Computed values

Ca₉N₁₈Sn₄Zr₅ (C2/m), (110) slab by r2SCAN+rVV10 → γ_surf 1.17 J/m^2
B₄ScTa (P6/mmm), (101̄3) slab by r2SCAN → γ_surf 3.12 J/m^2
Cu₂Nd₁₄P₆S₇ (P6₃/mmc), (101̄0) slab by r2SCAN → γ_surf 1.51 J/m^2
LaPd (Pm3̄m), (111) slab by r2SCAN → γ_surf 0.90 J/m^2